DFT results

trigonal TaMoS2Se2 [P3m1, trigonal], I(S) (next to 3 Ta), substitution level 1/8
functional: optB88-vdW
density of states within about 0.4 eV of the Fermi level: 0.243 states/eV per atom

MgHfB4 [Pmmm], neutral B vacancy (site 1 of 2), 24-atom cell
functional: DFT-PBEsol
density of states within about 0.4 eV of the Fermi level: 0.237 states/eV per atom

trigonal TiNbAlC [P-3m1, trigonal]
functional: DFT-PBEsol
density of states within about 0.4 eV of the Fermi level: 0.338 states/eV per atom

orthorhombic Li2MnFeO4 [Pmm2, orthorhombic]
functional: r2SCAN+rVV10
density of states within about 0.4 eV of the Fermi level: 0.504 states/eV per atom
spin polarisation near the Fermi level: 14.11 %
largest spin moment on one atom: 3.301 μB

tetragonal RuRhAl2 [P4/mmm, tetragonal], Au(Rh), with 25% gold
functional: DFT-PBEsol
density of states within about 0.4 eV of the Fermi level: 0.225 states/eV per atom

TiSi [Cmmm], neutral H interstitial, 32-atom cell
functional: PW91
density of states within about 0.4 eV of the Fermi level: 0.570 states/eV per atom

tetrataenite (NiFe)
functional: DFT-PBEsol
density of states within about 0.4 eV of the Fermi level: 0.799 states/eV per atom
spin polarisation near the Fermi level: -25.62 %
largest spin moment on one atom: 2.548 μB
observed: Fe0.5Ni0.5 (alloy, Fm-3m): ordered moment 2.6 μB (for Fe, neutron diffraction and magnetometry)

orthorhombic NbW2MoSe8 [Imm2, orthorhombic], P(Se) (site 1 of 4), with 12.5% phosphorus
functional: optB88-vdW
remark: doubtful
density of states within about 0.4 eV of the Fermi level: 0.474 states/eV per atom

trigonal NbW3SSe7 [P3m1, trigonal]
functional: rev-vdW-DF2
remark: doubtful
density of states within about 0.4 eV of the Fermi level: 0.221 states/eV per atom

cubic Co2Zn11 [I-43m, cubic], v(Zn)× (site 2 of 3), 26 atoms per supercell
functional: DFT-PBEsol
density of states within about 0.4 eV of the Fermi level: 0.480 states/eV per atom
spin polarisation near the Fermi level: -17.58 %
net spin moment of the cell: 1.601 μB
largest spin moment on one atom: 0.460 μB

L21 Ni2MnSb, Li(Ni), with 12.5% lithium
functional: DFT-PBE
density of states within about 0.4 eV of the Fermi level: 0.531 states/eV per atom
spin polarisation near the Fermi level: -8.30 %
net spin moment of the cell: 16.3 μB
largest spin moment on one atom: 3.637 μB

triclinic Si2CGe [P1, triclinic]
functional: DFT-PBEsol
density of states within about 0.4 eV of the Fermi level: 0.177 states/eV per atom

Hf2ZrTiSi4 [Pm], Bi substituting for Si (site 1 of 4), 1 in 16
functional: DFT-PBE
density of states within about 0.4 eV of the Fermi level: 0.357 states/eV per atom

monoclinic Sn2GeCSi8 [Cm, monoclinic]
functional: DFT-PBEsol
density of states within about 0.4 eV of the Fermi level: 0.105 states/eV per atom
energy of mixing from SnGeSi4 and SnCSi4 in the Cm structure: 28.04 meV/atom

ZrTiN2 [R-3m]
functional: DFT-r2SCAN
density of states within about 0.4 eV of the Fermi level: 0.361 states/eV per atom

orthorhombic ZrHf2Nb2N5 [Imm2, orthorhombic]
functional: DFT-r2SCAN
density of states within about 0.4 eV of the Fermi level: 0.376 states/eV per atom